Q: What does WC give for YAgCuPb in F-43m?
A: The computed band gap E_g is 0.00 eV.